Computed values

We ran r²SCAN on a (11-20)-oriented surface of trigonal SnSi2Ge3 (P3m1) (4.1 Å layer with hydrogen surface passivation) and found that its ionization potential is 5.18 eV.
When a (11-20)-oriented surface of rhombohedral indium aluminum oxide (InAlO3) (R3c) (t_film = 5.2 Å) is calculated with PBE+D3, the ionization potential is 6.41 eV.
When a (110)-oriented surface of chalcopyrite CdGeAs2 (I-42d) (t_film = 4.2 Å) is calculated with PW91, the ionization potential is 5.25 eV.
We ran GGA-PBE on a (11-20)-oriented surface of trigonal indium aluminum nitride (InAlN2) (P3m1) (t_film = 10.0 Å) and found that its ionization potential is 5.27 eV.
When a two-dimensional crystal of indium gallium selenide (InGaSe2) is calculated with GGA-PBEsol (remark: doubtful), the ionization potential is 5.91 eV.
When a sheet of Ga6Te3Se2S is calculated with PBE+D3 (remark: doubtful), the ionization potential is 5.48 eV.
When a (11-20)-oriented surface of α-GeTe (t_film = 12.5 Å) is calculated with HSE06@PBE, the ionization potential is 4.79 eV.
When a sheet of CrCl3 is calculated with WC, the ionization potential is 6.49 eV.
We ran GGA-PBE on a (100)-oriented surface of orthorhombic indium gallium nitride (In2GaN3) (Cmc21) (t_film = 15.6 Å) and found that its ionization potential is 5.17 eV.
We ran DFT-LDA on a (11-20)-oriented surface of rhombohedral CuInPI (R3m) (t_film = 10.3 Å) and found that its ionization potential is 5.10 eV.
We ran GGA-PBE on a (10-10)-oriented film of indium arsenide (InAs) (thickness ≈ 8 Å, Sb substituted for the outermost As) and found that its ionization potential is 4.25 eV.
We ran r2SCAN+D4 on a sheet of InS (R3m) (4 layers) (remark: doubtful) and found that its ionization potential is 6.15 eV.
When a (001)-oriented surface of orthorhombic zinc tin oxide (ZnSn2O5) (Cmcm) (t_film = 15.4 Å) is calculated with revTPSS, the ionization potential is 6.45 eV.
We ran GGA-PBE on a (11-20)-oriented surface of trigonal rubidium thallium tin fluoride (RbTlSnF6) (P3m1) (t_film = 6.2 Å) and found that its ionization potential is 6.81 eV.
When a sheet of WSSe (R3m) (2 layers) is calculated with HSE06@PBE (remark: doubtful), the ionization potential is 5.82 eV.
When a (100)-oriented surface of R-Nb2O5 (C2/m) (t_film = 13.0 Å) is calculated with GGA-PBE, the ionization potential is 5.82 eV. In experiments on Nb2O5 (phase not stated), the ionisation energy is 7.79 eV.
When a (11-20)-oriented surface of trigonal magnesium cadmium zinc oxide (MgCdZnO3) (P3m1) (t_film = 6.3 Å) is calculated with GGA-PBE, the ionization potential is 5.17 eV.
We ran GGA-PBEsol on a (010)-oriented surface of monoclinic hafnium zirconium oxide (HfZrO4) (P21/c) (t_film = 9.7 Å) and found that its ionization potential is 7.67 eV.
When the (0001) surface of SnO2 (P3221) (6.3 Å film) is calculated with DFT-LDA, the ionization potential is 7.96 eV. In the lab, SnO2 (P42/mnm) shows an ionisation energy of 7.9 eV.
We ran r2SCAN+D3(BJ) on a two-dimensional crystal of trigonal Ga2SeS (P3m1) (2-layer) (remark: doubtful) and found that its ionization potential is 6.09 eV.
When a two-dimensional crystal of trigonal H2CdO2 (P-3m1) (number of layers: 1) is calculated with DFT-LDA, the ionization potential is 4.48 eV.
When a two-dimensional crystal of monoclinic BiSb3Te6 (Pm) (number of layers: 1) is calculated with PBE+D3(BJ), the ionization potential is 5.02 eV.
When a (111)-oriented surface of cubic BaF2 (Fm-3m) (t_film = 10.9 Å) is calculated with WC, the ionization potential is 6.95 eV.
We ran HSE06@PBE on the (11-20) surface of Cd2HgS2Se (P3m1) (8.5 Å film) and found that its ionization potential is 6.39 eV.